Computed values

formula  symmetry  system  theory  remark  formation energy [eV atom⁻¹]
calcium tantalum oxide Ca₆TaO₈  Fm-3m  -  DFT (PBEsol)  -  -2.99
potassium lanthanum sulfide  R-3m  -  PBEsol+D3(BJ)  doubtful: it includes the strain energy of another functional's geometry  -2.01
Ti3PdPt2Ge2Si  Amm2  -  PET-OMat-S (machine-learned potential)  -  -0.78
NiCu₄ intermetallic  I4/mmm  -  vdW-DF2  doubtful: it includes the strain energy of another functional's geometry  0.11
tantalum silicide Ta₃Si₂  P4/mbm  -  MS-B86bl  -  -0.51
tantalum niobium vanadium nitride TaNb₂VN₄  P3m1  -  DFT (PBEsol)  -  -1.30
HfZrSbAs  P-6m2  -  SCAN+rVV10  doubtful: it includes the strain energy of another functional's geometry  -0.97
Hf2Pt2InSb  I-42d  -  r2SCAN+D3(BJ)  -  -1.03
scandium indium aluminum nitride ScInAlN₃  C2/c  -  DFT (r2SCAN)  -  -1.05
lutetium tungsten oxide LuWO₄  P2/c  -  DFT (r2SCAN)  -  -2.88
Ga2Si2O7  P21/c  -  DFT (r2SCAN)  -  -2.56
Cs₂TeCl₄Br₂  I4/mmm  -  rev-vdW-DF2  -  -1.46
PbBi₂Po₄  R-3m  two-dimensional crystal, 1 monolayer  hybrid DFT (HSE06)  doubtful: it includes the strain energy of another functional's geometry  -0.21
Ta2Nb2CrN5  I4mm  -  BEEF-vdW  not the ground state; doubtful: it includes the strain energy of another functional's geometry  -0.79
IrBiTe  P213  -  r2SCAN+SOC  doubtful: it includes the strain energy of another functional's geometry  -0.23
Ba3FeNb2O9  P-3m1  -  hybrid DFT (HSE06)  -  -2.85
gold silicide Au₄Si  C222₁  -  hybrid DFT (HSE06)  doubtful: it includes the strain energy of another functional's geometry  -0.01
yttrium germanide Y₃Ge₄  Cmcm  -  PET-MAD-S 1.6 (machine-learned potential)  -  -0.88
AuCu₄Ag₂In₂ intermetallic  C2/m  -  DFT-LDA  doubtful: it includes the strain energy of another functional's geometry  0.01
K2Ag2GeSe4  Fddd  -  DFT (PBEsol)  -  -0.60
Ta₂Si₃Ge  Amm2  -  hybrid DFT (HSE06)  -  -0.38
CuSnBiSe3  P21/m  -  hybrid DFT (HSE06)  -  -0.33
La3IrNi2Sn3  P-62m  -  DFT (r2SCAN)  -  -0.72
beryllium mercury telluride BeHg₃Te₄  I-42m  -  WC  doubtful: it includes the strain energy of another functional's geometry  -0.17